Relaxed structures from a DFT study of an ordered monolayer of the thiol C18H38S (R-SH → RS* + ½ H2, R = octadecyl) on bare RuAl(110)

They can include metastable forms, forms that only their symmetry keeps from distorting, and reference structures, such as a clean host or a free molecule. Many lattices were held, and may come from another functional. Learned potentials proposed many of the starting structures, and made any amorphous part.

A slab (20 Al, 36 C, 74 H, 20 Ru and 2 S atoms), relaxed in rev-vdW-DF2 with the first 20 atoms held:
152
Lattice="2.9768 8.4196 0 -5.9535 4.2098 0 0 0 48" pbc="T T F"
Ru -2.977 2.105 1
Ru 0 2.105 1
Al -4.465 4.21 1
Al -1.488 4.21 1
Al 1.488 4.21 1
Ru -2.977 6.315 1
Ru 0 6.315 1
Al -1.488 8.42 1
Al 1.488 8.42 1
Ru -2.977 10.524 1
Ru 0 0 3.105
Al -1.488 2.105 3.105
Ru -2.977 4.21 3.105
Ru 0 4.21 3.105
Al -4.465 6.315 3.105
Al -1.488 6.315 3.105
Al 1.488 6.315 3.105
Ru -2.977 8.42 3.105
Ru 0 8.42 3.105
Al -1.488 10.524 3.105
Ru -2.966 2.106 5.201
Ru -0.004 2.09 5.222
Al -1.48 4.209 5.198
Al 1.48 4.207 5.202
Ru -2.982 6.311 5.211
Ru 0.004 6.331 5.211
Al 1.49 8.42 5.152
Ru -2.989 10.522 5.201
Al -4.468 4.215 5.253
Al -1.494 8.411 5.253
Al -1.493 10.509 7.175
Ru -0.002 4.211 7.308
Al -1.484 6.269 7.273
Al 1.499 6.257 7.34
Al -4.478 6.351 7.311
Al -1.498 2.162 7.367
Ru -3.024 4.223 7.44
Ru 0.075 8.421 7.412
Ru 2.887 8.435 7.424
Ru -2.938 8.388 7.458
S -4.557 3.833 9.15
S -1.397 8.616 9.205
H -1.276 6.266 9.785
H 1.042 7.375 10.046
H -4.661 5.984 10.274
C -1.081 7.198 10.352
C -4.572 4.943 10.639
H -2.44 4.887 10.766
H 0.558 5.062 10.872
C 0.342 7.21 10.888
H -5.487 4.674 11.195
H -1.833 7.279 11.153
H -3.261 2.552 11.342
H -3.119 10.196 11.291
C -3.298 4.721 11.441
C 0.691 5.898 11.59
H 0.478 8.065 11.576
H -0.984 3.351 11.955
C -3.135 3.35 12.1
C -3.834 10.084 12.13
H -3.243 5.506 12.22
H -3.662 7.934 12.23
H -0.019 5.712 12.419
C -1.752 3.238 12.746
H -1.372 8.925 12.722
H 2.276 6.749 12.793
H 1.36 9.501 12.837
H -3.928 3.196 12.857
C -3.528 8.804 12.906
H 0.664 2.03 13.32
H -1.606 4.097 13.432
C -1.489 1.947 13.515
C -2.128 8.774 13.516
H -1.956 6.619 13.595
H -4.278 8.674 13.71
C -0.086 1.907 14.125
H 0.325 7.558 14.081
H -2.014 9.636 14.202
H -2.9 12.383 14.248
H -2.245 1.825 14.314
C -1.829 7.483 14.276
H -3.586 4.916 14.686
H 0.045 2.782 14.792
C 0.214 0.631 14.909
C -0.428 7.433 14.882
H -0.29 5.277 14.971
H -2.582 7.346 15.076
H 2.008 6.204 15.426
C -4.329 4.808 15.5
C -0.143 6.142 15.647
H -0.291 8.298 15.561
H -1.206 11.075 15.638
H -0.528 0.515 15.722
H -1.881 3.596 16.057
H -4.187 5.69 16.156
C 1.265 6.087 16.238
C -4.032 3.537 16.293
H -4.546 8.141 16.339
H -0.888 6.02 16.457
H -2.247 9.081 16.787
C -2.62 3.493 16.875
H 1.413 6.956 16.909
C 1.554 4.802 17.009
H 0.493 9.758 17.007
H -4.771 3.433 17.111
H -0.176 2.268 17.443
H -2.468 4.372 17.532
C -2.99 8.963 17.599
C -2.331 2.217 17.665
H -2.834 6.809 17.703
H 0.811 4.684 17.822
H -0.543 7.727 18.179
C -0.922 2.166 18.255
H -2.846 9.834 18.268
C -2.7 7.68 18.374
H 2.193 8.432 18.381
H -0.097 10.534 18.479
H -0.772 3.044 18.914
H -4.44 5.139 18.864
C -0.645 0.888 19.046
C -1.299 7.636 18.983
H -1.188 5.485 19.138
H -3.452 7.559 19.177
H 1.123 6.411 19.604
H -1.156 8.521 19.632
C -5.2 5.041 19.663
C -1.035 6.367 19.791
H 1.574 9.199 19.844
H -2.12 11.306 19.785
H -2.789 3.785 20.281
H -5.054 5.915 20.328
C 0.365 6.296 20.403
C -4.947 3.757 20.453
H 0.465 4.143 20.46
H -1.792 6.282 20.594
H -3.158 9.209 20.997
C -3.552 3.676 21.075
H 0.513 7.154 21.088
H -0.474 9.94 21.149
C 0.618 4.989 21.156
H -2.734 12.081 21.249
H -1.127 2.385 21.686
C -3.304 2.374 21.837
H -3.404 4.536 21.758
C -3.939 9.105 21.769
H -0.145 4.872 21.946
H -3.783 8.139 22.276
C -1.909 2.292 22.457
H -3.776 9.903 22.512
H -1.093 10.679 22.626
H -1.753 1.334 22.979
H -1.751 3.102 23.188

A slab (20 Al, 36 C, 74 H, 20 Ru and 2 S atoms), relaxed in rev-vdW-DF2 with the first 20 atoms held:
152
Lattice="2.9768 8.4196 0 -5.9535 4.2098 0 0 0 48" pbc="T T F"
Ru -2.977 2.105 1
Ru 0 2.105 1
Al -4.465 4.21 1
Al -1.488 4.21 1
Al 1.488 4.21 1
Ru -2.977 6.315 1
Ru 0 6.315 1
Al -1.488 8.42 1
Al 1.488 8.42 1
Ru -2.977 10.524 1
Ru 0 0 3.105
Al -1.488 2.105 3.105
Ru -2.977 4.21 3.105
Ru 0 4.21 3.105
Al -4.465 6.315 3.105
Al -1.488 6.315 3.105
Al 1.488 6.315 3.105
Ru -2.977 8.42 3.105
Ru 0 8.42 3.105
Al -1.488 10.524 3.105
Ru -2.974 2.133 5.204
Ru -0.001 2.107 5.216
Ru -2.977 6.295 5.222
Ru -0.001 6.299 5.193
Al -4.453 8.418 5.204
Al -1.491 8.419 5.207
Al 1.482 8.42 5.182
Ru -2.98 10.532 5.189
Al -4.47 4.221 5.251
Al -1.49 4.208 5.257
Al -1.467 10.465 7.225
Al -1.477 2.061 7.296
Al -4.482 6.333 7.311
Al 1.477 6.303 7.303
Al -1.488 6.388 7.274
Ru -3.002 8.419 7.332
Ru 0.044 8.417 7.285
Ru -0.033 4.193 7.405
Ru -2.96 12.574 7.402
Ru -2.981 4.196 7.674
S -4.694 3.917 9.331
S -1.299 4.621 9.272
H -2.924 9.314 9.374
H -0.667 10.214 9.878
H -1.604 1.698 9.986
C -1.55 10.735 10.288
C -2.704 9.755 10.387
H 0.001 1.974 10.649
H -3.509 6.988 10.615
H -3.64 10.244 10.707
C -1.07 2.173 10.832
C -1.335 3.664 10.864
H -1.359 8.169 10.951
H -2.337 3.884 11.264
H 1.012 8.011 11.28
C -2.291 8.629 11.337
H -1.296 11.094 11.301
H -0.596 4.187 11.495
C -3.323 7.528 11.565
H -4.289 7.974 11.872
C -1.531 1.525 12.142
H -4.079 4.886 12.057
H 2.598 8.113 12.057
C 1.542 8.421 12.163
H -1.875 6.115 12.316
H -2.031 9.077 12.317
H 0.394 10.231 12.335
H 0.513 5.87 12.641
C -2.838 6.556 12.641
H -0.951 1.942 12.989
C -3.822 5.44 12.981
H -4.771 5.885 13.336
H 2.091 5.989 13.434
C 0.95 7.828 13.441
C 1.033 6.306 13.518
H -0.11 8.139 13.529
H -1.52 11.199 13.452
H -2.61 7.126 13.565
H -2.326 4.05 13.711
H 0.026 3.758 14.031
C -3.292 4.477 14.044
H 1.466 8.263 14.32
C -4.261 3.344 14.377
H -5.222 3.772 14.72
C 0.434 5.735 14.802
H -4.349 8.126 14.816
H -1.929 9.088 14.798
C 0.541 4.214 14.9
H -0.63 6.036 14.877
H -3.065 5.045 14.969
H -2.765 1.954 15.096
H -0.434 1.66 15.418
C -0.757 10.792 15.431
H 0.941 6.192 15.675
C -1.727 9.65 15.732
H -2.7 10.071 16.051
C -0.045 3.642 16.19
H -4.814 6.041 16.207
H -2.39 6.981 16.168
C 0.074 2.122 16.288
H -1.11 3.933 16.271
H -3.52 2.927 16.366
H -0.245 8.264 16.482
H 2.082 7.981 16.803
C -1.218 8.685 16.8
H 0.464 4.104 17.06
C -2.19 7.545 17.101
H -3.164 7.967 17.417
C -0.512 1.545 17.577
H -5.277 3.946 17.597
H -2.844 4.867 17.553
H -1.577 1.834 17.656
C 2.587 8.445 17.675
H -1.016 9.247 17.734
H -0.707 6.164 17.858
H 1.61 5.882 18.205
C -1.682 6.583 18.174
H -0.005 2.008 18.447
C -2.651 5.442 18.481
H -3.628 5.863 18.787
H -3.309 2.773 18.975
C 1.999 7.87 18.963
H 0.933 8.157 19.038
H -2.763 10.275 18.978
C 2.124 6.351 19.068
H -1.483 7.149 19.106
H -1.168 4.07 19.253
H 1.189 3.788 19.618
C -2.141 4.495 19.566
H 2.501 8.337 19.834
C -3.109 3.359 19.894
H -4.084 3.784 20.202
C 1.554 5.783 20.367
H -3.186 8.201 20.389
H -0.835 9.121 20.421
H -1.936 5.077 20.487
H 0.486 6.059 20.451
C -4.255 8.476 20.479
H -1.63 1.989 20.669
C -2.596 2.422 20.987
H -5.143 5.882 21.018
H 2.061 6.264 21.227
C -0.601 9.719 21.319
H -1.552 10.127 21.702
C 1.137 3.689 21.778
H -2.383 3.009 21.9
H 0.067 3.955 21.86
H -3.589 6.097 21.855
C -4.654 6.383 21.871
H -0.196 9.032 22.079
H -4.313 8.382 22.637
H -5.097 5.977 22.795
